When the etch step (*O)3SiCl + H2O(g) → (*O)2SiCl(OH) + *OH (H2O breaking the Si-O back bond) on Cl-terminated α-cristobalite SiO2(101) (4.9 Cl nm⁻²) (periodic slab with a lateral area of 1.63 nm²) is calculated with transition-state theory on HSE06-D3(BJ)//r2SCAN+rVV10 (remark: r2SCAN+rVV10 missed its lab check on barriers), the log base 10 of the number of barrier crossings per second per open site from the gas at 25 °C and 1 Torr is -17.4, the log base 10 of the number of barrier crossings per second per open site from the gas at 250 °C and 1 Torr is -9.0, the log base 10 of the number of barrier crossings per second per open site from the gas at 600 °C and 1 Torr is -4.4, the base-10 logarithm of the first-order rate constant in s⁻¹ for reaction of the adsorbed reactant at 25 °C is -10.7 and the base-10 logarithm of the first-order rate constant in s⁻¹ for reaction of the adsorbed reactant at 250 °C is -1.4.
When a Sr atom occupying an In lattice site (Sr_In) in w-indium nitride is calculated with r2SCAN with HSE06 band edges (remark: this method missed its lab check), the most positive stable charge state is 0.00 e and the lowest stable charge state is -1 e.
When an N atom (in C5H14NOSn; bonded to 2 C and Sn, and to Ga of the surface) of the adsorbed product of the step O-Sn(iPr)(NMe2)2* + H2O → O-Sn(iPr)(NMe2)(OH)* + HNMe2 (earlier: Sn(iPr)(NMe2)3 binds at O-H and loses NMe2 as HNMe2) on amorphous InGaZnO4 with 6.9 OH per nm² (coverage 0.86 per nm²) is calculated with r2SCAN on r2SCAN+rVV10 geometries (remark: one small patch, and a learned potential made the glass; the surface is metastable, as it has a lower form; the product may have lower forms), the initial-state Bader charge of N (no core hole) is -1.27 e, the N Bader charge (core-hole state, incl. hole charge) is -1.20 e and the screening electrons gained by the adsorbate with the core hole (Bader count, which overstates charge transfer) is 0.27.
When the fragmentation of surface-bound Al(N(CH3)2)(acac) into Al(N(CH3)2) and acetylacetonate adsorbates on RuAl(110) terminated by aluminum and ruthenium (acac: acetylacetonate) is calculated with optB88-vdW//rev-vdW-DF2 (remark: the same calculation in rev-vdW-DF2 missed its lab check; DFT didn't follow the whole path), the energy barrier for the surface reaction from the adsorbed initial state is 1.18 eV.
When the decomposition of AlCl3* to AlCl2* + Cl* over Al/Sc-terminated Al3Sc(111) in the presence of preadsorbed atomic bromine (7.7 atoms/nm²) (simulation cell of 1.16 nm² in the surface plane) is calculated with r2SCAN+rVV10//rev-vdW-DF2 (remark: the same calculation in rev-vdW-DF2 missed its lab check on clean surfaces' barriers; the saddle has no imaginary mode on a rigid slab), the energy barrier for the surface reaction from the adsorbed initial state is 1.15 eV and the ETS relative to the gas-phase reactant is 0.46 eV.
When interstitial Zn at the core of the 90° Shockley partial dislocation with Sb core atoms in gallium antimonide in F-43m (Burgers vector 1/6⟨112⟩, line along ⟨110⟩, glide plane (111), core structure: glide set, with the double-period reconstruction, one defect per 17.3 Å of line) is calculated with HSE06 on r2SCAN geometries (remark: the same calculation in r2SCAN missed its lab check in Si; the core shifts or is rebuilt, so it depends on the defects' spacing; includes the potential of a charged line, which depends on the cell; an electronic state is unsure), the binding energy to the dislocation (positive = attractive) for a mid-gap Fermi level, charge state -2 at the core and 0 in the bulk is 1.07 eV.
When a Pd atom occupying a Zr lattice site (Pd_Zr) in monoclinic zirconia (charge -1, spin 1/2, about C1 symmetry, nucleus: O with 2 Zr at 2.00 to 2.08 Å and 1 Pd at 2.24 Å, 2.24 Å from the atom with the most spin) is calculated with HSE06, the ¹⁷O principal hyperfine coupling constant (smallest in magnitude) is -68.6 MHz, the intermediate-magnitude principal value of the ¹⁷O hyperfine tensor is -69.4 MHz, the ¹⁷O HFC principal value Aii (greatest in magnitude) is -128 MHz and the core correction A1c to the ¹⁷O Fermi-contact hyperfine coupling is 15.9 MHz.
We ran r2SCAN on an O vacancy with added 2 F near the interface of Al2O3 on 4H-SiC(0001) (0.8 Å into the amorphous Al2O3 from interface 1, the Si face, (0001), of 4H-SiC against Al2O3) (remark: one site in one model; includes a wider rearrangement of the stack; not checked against measurements) and found that its −ΔE for the capture of 2 free F atoms, with q = 0 before and after capture is 11.29 eV, its binding energy (positive if bound) relative to 2 free F atoms (Fermi level at mid-gap of 4H-SiC) is 11.29 eV and its binding energy (positive if bound) relative to 2 free F atoms (Fermi level at the CBM of 4H-SiC) is 11.29 eV.